CH3CHO* + O* → CH2CHO* + OH* step on the (110) surface of Mo
functional: r2SCAN+rVV10//rev-vdW-DF2
remark: the same calculation in rev-vdW-DF2 missed its lab check
Ea relative to separately adsorbed reactants: 1.44 eV

reaction Ru(C2H5)Cp(CO)2* + O* → Ru(CH3CH)Cp(CO)2* + OH* on Ru(10-11)
functional: optB88-vdW//rev-vdW-DF2
remark: the same calculation in rev-vdW-DF2 missed its lab check
Ea relative to separately adsorbed reactants: 1.54 eV

elementary step cyclo[CCHCHCHCHCH]* + O* -> cyclo[CCCHCHCHCH]* + OH* on the Rh(211) surface
functional: r2SCAN+rVV10//rev-vdW-DF2
remark: the same calculation in rev-vdW-DF2 missed its lab check; the slab's lower magnetic state isn't used
Ea relative to separately adsorbed reactants: 1.43 eV

the reaction C2H5* + O* → C2H4* + OH* on Ir(111)
functional: RPBE//rev-vdW-DF2
Ea relative to separately adsorbed reactants: 1.38 eV